DFT results

crystal; symmetry; case; functional; result; measured
CdZn(CN2)2; I-42d; -; r²SCAN+rVV10; enthalpy of formation -0.06 eV atom⁻¹; -
HoYRu2B4; Pmn21; -; r²SCAN with the coupling to phonons; linear specific heat coefficient at the r2SCAN level 28.69 mJ/(mol K²); -
YBeSi; P63/mmc; -; DFT-r2SCAN; "shear modulus 89 GPa; E-modulus 205 GPa"; -
Cd2Ge2Te3Se; R3m; -; a fit to the RPA's screening (on r²SCAN's bands); range-separation parameter of the model dielectric function 1.16 Å⁻¹; -
KInBi3P; Pnma; -; DFT-r2SCAN; "shear modulus 15 GPa; E-modulus 37 GPa"; -
calcite-type vanadium borate; -; -; r²SCAN+U+rVV10; bulk modulus K 210 GPa; -
Dy3GaSn4; P-6; -; DFT-r2SCAN; enthalpy of formation -0.66 eV atom⁻¹; -
ZnCrTe2; I-42d; -; DFT-r2SCAN; total magnetic moment per atom 1.00 μ_B/atom; -
Nb6V3O11; P1; -; r²SCAN+U; calculated E_gap 0.70 eV; -
Ru2TiGe; P4/mmm; -; r²SCAN+rVV10; "r2SCAN BTE mean free path Λ50 at 50% thermal conductivity accumulation at 300 K 16.6 nm; r2SCAN BTE 4ph share of heat-carrying phonon scattering at T = 300 K 9.6 %; κL enhancement of the isotopically pure crystal over natural abundance at 300 K in r2SCAN with van der Waals interactions 16.8 %"; -
arsenic(III) selenide; Pnma; -; r²SCAN+rVV10; enthalpy of formation -0.10 eV atom⁻¹; As2Se3 (phase not stated): formation enthalpy = -102.6 kJ/mol
Li2Sr5Ca10Si4S18; R-3m; -; r²SCAN+rVV10; "shear modulus 38 GPa; E-modulus 94 GPa"; -
anorpiment (diarsenic trisulfide); -; -; r²SCAN+D4; "theoretical density 3.27 g/cm3; ΔE vs. competing phases -23 meV per atom"; As2S3 (phase not stated): density = 3490 kg/m³
BaIrSi3; I4mm; (100) surface; DFT-r2SCAN; E_vac − EF 3.41 eV; -
Y2NCl2; P-3m1; -; r²SCAN+D4; "smallest principal value of ħω_p 0.44 eV; principal plasma energy ratio ħω_p,mid/ħω_p,max 1; fraction of incident solar radiation absorbed by a flat surface 62 %"; -
ScGaS3; P61; -; r²SCAN, Reuss's bound at 300 K; r2SCAN Reuss-averaged bulk modulus at 300 K 25.7 GPa; -